DFT results

CoRuNiAl (P4/nmm), m/n superlattice, m = 1, n = 1 by DFT (PBEsol) => enthalpy of formation -0.18 eV atom⁻¹
Ba2Ga6SiGe (Amm2), m/n superlattice, m = 1, n = 1 by BEEF-vdW (remark: doubtful: it includes the strain energy of another functional's geometry) => enthalpy of formation -0.38 eV atom⁻¹
Mn4FeCoGe2 (P-4m2), m/n superlattice, m = 2, n = 2 by MACE-MPA-0 (machine-learned potential) => enthalpy of formation -0.13 eV atom⁻¹
Al2TeSSe (Cc) by DFT (PBEsol) => enthalpy of formation -0.72 eV atom⁻¹
Sc4FeCo (I422) by PET-OMat-S (machine-learned potential) => enthalpy of formation -0.17 eV atom⁻¹
Pt2Ni (I4/mmm) by HSE06 hybrid DFT (remark: doubtful: it includes the strain energy of another functional's geometry) => enthalpy of formation -0.29 eV atom⁻¹
MgCu2SnS4 (P-42m) by DFT-LDA => enthalpy of formation -0.71 eV atom⁻¹
Ni3Pd3Cd2 (P-6m2), m/n superlattice, m = 1, n = 1 by rev-vdW-DF2 (remark: doubtful: it includes the strain energy of another functional's geometry) => enthalpy of formation -0.03 eV atom⁻¹
TaWAs2 (Pmc21), m/n superlattice, m = 1, n = 1 by DFT-LDA (remark: doubtful: it includes the strain energy of another functional's geometry) => enthalpy of formation -0.29 eV atom⁻¹
Ta2WFe (P4/mmm) by MACE-MPA-0 (machine-learned potential) => enthalpy of formation -0.12 eV atom⁻¹
GeSeS (P21/c), m/n superlattice, m = 2, n = 2 by r2SCAN+D3(BJ) => enthalpy of formation -0.37 eV atom⁻¹
Hf2ZnN (Cmcm) by r2SCAN meta-GGA => enthalpy of formation -1.09 eV atom⁻¹